With optB88-vdW//rev-vdW-DF2, we obtain for the reaction Ru(chd)(CO)3* → Ru(chd)(CO)2* + CO* on Al/Ru-terminated RuAl(110) (chd: 1,3-cyclohexadiene) (remark: the same calculation in rev-vdW-DF2 missed its lab check; the barrier may be too low, as DFT didn't follow the whole path) an activation barrier relative to the adsorbed reactant of 0.22 eV and a TS energy vs. gas-phase reactant of -3.32 eV.
Calculations on the reaction N2H4* → 2 NH2* on Rh(111) precovered with 1.3 hfac per nm² (1.57 nm² cell, hfac: hexafluoroacetylacetonate) with rev-vdW-DF2 (remark: this method missed its lab check on clean surfaces' barriers) yield an activation barrier relative to the adsorbed reactant of 0.62 eV and a reverse activation energy relative to the separately adsorbed products of 1.79 eV.
Calculations on scission of Ti(C6H6)2* into Ti(C6H6)* and C6H6* on Si-terminated TiSi2 (111) in the C54 structure, precovered with 5.5 I atoms per nm² (simulation cell of 1.82 nm² in the surface plane) with rev-vdW-DF2 (remark: this method missed its lab check on clean surfaces' barriers; DFT didn't follow the whole path) yield an activation barrier relative to the adsorbed reactant of 0.36 eV and a TS energy vs. gas-phase reactant of -0.81 eV.
With rev-vdW-DF2, we obtain for the reaction MoHCp(CO)3* → MoH(cyclo[CCHCHCHCH])(CO)3* + H* on Mo(110) precovered with 11.4 O per nm² (simulation cell of 1.75 nm² in the surface plane) (remark: this method missed its lab check on clean surfaces' barriers; a bond is so stretched that an adsorbate may be little more than its pieces; it may split as it lands; the layer has a lower arrangement that the search missed; the barrier may be far too high, as the path may not begin at the reactant's lowest pose) an activation barrier relative to the adsorbed reactant of 2.36 eV.
Calculations on the surface reaction Ir(CH2CHCH2)(CO)3(ads) → Ir(CH2CHCH2)(CO)2(ads) + CO(ads) on NH-covered Ir(211) (7.7 NH per nm²) (simulation cell of 1.82 nm² in the surface plane) with rev-vdW-DF2 (remark: this method missed its lab check on clean surfaces' barriers; an adsorbed state may be short-lived; it may split as it lands) yield an activation barrier relative to the adsorbed reactant of 0.01 eV.
With r2SCAN+rVV10//rev-vdW-DF2, we obtain for the conversion of Ru(acac)2(CO)2* to co-adsorbed Ru(acac)(CO)2* and acac* on Ru(10-15) covered beforehand with 5.9 Al per nm² (1.69 nm² cell, acac: acetylacetonate) (remark: the same calculation in rev-vdW-DF2 missed its lab check on clean surfaces' barriers; the barrier may be too high, as the path starts above the reactants' lowest state; an earlier saddle may be higher) an activation barrier relative to the adsorbed reactant of 0.56 eV and a TS energy vs. gas-phase reactant of -4.52 eV.
Calculations on the reaction CH3CNCH3* → CH3NCCH2* + H* on Al/Cu-terminated η2-CuAl(001) (axes b < c < a) with r2SCAN+rVV10//rev-vdW-DF2 (remark: the same calculation in rev-vdW-DF2 missed its lab check) yield an activation barrier relative to the adsorbed reactant of 1.27 eV.
Calculations on the splitting of CHNH2* into NH2* and CH* on the Ni2Al3(10-11) surface with aluminum as the outermost layer with RPBE//rev-vdW-DF2 yield an activation barrier relative to the adsorbed reactant of 0.92 eV.
Calculations on dissociation of adsorbed SiHF3 into SiHF2* and F* on Si-terminated Mo5Si3(110) with optB88-vdW//rev-vdW-DF2 (remark: the same calculation in rev-vdW-DF2 missed its lab check) yield an activation barrier relative to the adsorbed reactant of 0.93 eV and a TS energy vs. gas-phase reactant of 0.63 eV.
With rev-vdW-DF2, we obtain for the reaction Cu(hfac)(vtms)* → Cu(hfac)* + vtms* on Al-terminated θ-CuAl2(001) precovered with 1.6 hfac per nm² (1.83 nm² cell, hfac: hexafluoroacetylacetonate, vtms: vinyltrimethylsilane, SiC5H12) (remark: this method missed its lab check on clean surfaces' barriers; the surface itself rearranges; the layer rearranges into a higher form than its reference, and a lower one may exist; further bonds break past the saddle) an activation barrier relative to the adsorbed reactant of 1.01 eV and a TS energy vs. gas-phase reactant of -1.50 eV.
With optB88-vdW//rev-vdW-DF2, we obtain for the surface dissociation step HfH(NH)F* + * → Hf(NH)F* + H* on Hf/N-terminated HfN(100) (remark: the same calculation in rev-vdW-DF2 missed its lab check) an activation barrier relative to the adsorbed reactant of 0.80 eV.
With optB88-vdW//rev-vdW-DF2, we obtain for the reaction Zr(CH3CH(CH2)CH3)Cl3* → ZrCl3* + CH3CH(CH2)CH3* on Al-terminated D023-ZrAl3(110) (remark: the same calculation in rev-vdW-DF2 missed its lab check) an activation barrier relative to the adsorbed reactant of 0.56 eV.
Calculations on Si3H8* dissociation to SiH3SiH2* and SiH3* on the Si-terminated CoSi2(111) surface at a precoverage of 9.0 Cl nm⁻² (simulation cell of 1.12 nm² in the surface plane) with RPBE//rev-vdW-DF2 (remark: the surface itself rearranges; may include a further rebuilding of the surface; only an estimate, as no saddle converged; the reactant is unbound in this method, so this means little; the top lies below the separated reactants or products) yield an activation barrier relative to the adsorbed reactant of 2.85 eV.
Calculations on the elementary step CHCHN* → HCN* + CH* over (Ni,Si)-terminated NiSi(010) indexed with b < a < c with RPBE//rev-vdW-DF2 (remark: the barrier may be too low, as DFT didn't follow the whole path) yield an activation barrier relative to the adsorbed reactant of 1.27 eV.
Calculations on the SiHCl3* → SiHCl2* + Cl* step on Ni-terminated δ-Ni2Si (100) (indexed with b < a < c) bearing a precoverage of 22.9 Ni per square nanometre (simulation cell of 1.05 nm² in the surface plane) with optB88-vdW//rev-vdW-DF2 (remark: the same calculation in rev-vdW-DF2 missed its lab check on clean surfaces' barriers; an adsorbed state may be short-lived; it may split as it lands; the saddle is mainly another motion than the bond's breaking) yield an activation barrier relative to the adsorbed reactant of 0.20 eV.
With optB88-vdW//rev-vdW-DF2, we obtain for the splitting of surface-bound SiH2I2 into adsorbed SiHI2 and one hydrogen adatom on the silicon-terminated (10-12) face of NbSi2 precovered with 16.3 fluorine atoms per square nanometer (simulation cell of 1.53 nm² in the surface plane) (remark: the same calculation in rev-vdW-DF2 missed its lab check on clean surfaces' barriers; the surface itself rearranges; it may split as it lands; the layer has a lower arrangement that the search missed; the layer rearranges into a higher form than its reference, and a lower one may exist; may include a further rebuilding of the surface; only an estimate, as no saddle converged) an activation barrier relative to the adsorbed reactant of 2.17 eV.
With RPBE//rev-vdW-DF2, we obtain for the reaction Ni(dmap)2* → Ni(CH3N(CH3)CH2C(CH3)O)(dmap)* + H* on Al/Ni-terminated NiAl(110) precovered with 12.2 Al per nm² (1.64 nm² cell, dmap: 1-dimethylamino-2-propoxide) (remark: only an estimate, as no saddle converged; further bonds break past the saddle) an activation barrier relative to the adsorbed reactant of 1.34 eV and a TS energy vs. gas-phase reactant of 0.79 eV.